1. bare TiC(100), reaction Hf(NEtMe)4 → C12H31HfN4* + H* (by C-H scission; Hf(NEtMe)4 = tetrakis(ethylmethylamido)hafnium), 1.21 nm² cell: r2SCAN+rVV10 (remark: crowded by its periodic images) net Bader charge of the reacting C atom at the TS 0.31 e, net Bader charge of the reacting H atom at the TS 0.07 e
2. amorphous SiO₂ surface with an OH density of 4.1 nm⁻², reaction [C10H22Si]H* + RuO4 → [C10H22Si]ORuO2(OH)* at a full inhibitor layer of (dimethylamino)dimethyl(octyl)silane (bound by SiMe2(nOct)(NMe2) + H* → SiC10H23* + C2H7N; 2.8 per nm²), slab cell with a surface area of 1.45 nm²: r2SCAN+rVV10 (remark: one patch of a glass that a learned potential made; the reference layer relaxed to a lower form; the slab has a lower form) net Bader charge of the reacting C atom at the TS -0.08 e, net Bader charge of the reacting H atom at the TS 0.38 e
3. clean (0001) surface of cobalt, reaction Co(CO)3(NO) → Co(CO)2(NO)* + CO*, slab cell with a surface area of 0.84 nm²: r2SCAN+rVV10 net Bader charge of the reacting C atom at the TS 0.83 e
4. bare Cu(111), reaction Ru(C6H6)(chd) → C12H13Ru* + H* (by C-H scission; Ru(C6H6)(chd) = (benzene)(1,3-cyclohexadiene)ruthenium), 0.88 nm² cell: r2SCAN+rVV10 net Bader charge of the reacting C atom at the TS -0.32 e, net Bader charge of the reacting H atom at the TS -0.12 e